Simulation summary

formula & space group & case & functional & remark & result \\
\hline
Bi₂TaAsO₈ & P2/c, no. 13 & - & PBEsol & - & volume 15.0 Å³/atom \\
dicobalt germanide (Co₂Ge) & Pnma, no. 62 & no spin & HSE12s & doubtful: it includes the strain energy of another functional's geometry & energy relative to the ferromagnetic start 954.9 meV per Co atom \\
MnFePtCo & Imm2 & -3.6% uniaxial strain along [100] & SevenNet-l3i5 (machine-learned potential) & - & energy relative to the unstrained cell -0.462 meV/atom; uniaxial stress, positive in tension -0.243 GPa \\
CsRb2BiO4 & I-42m & - & HSE06 & - & computed smallest direct gap 3.558 eV \\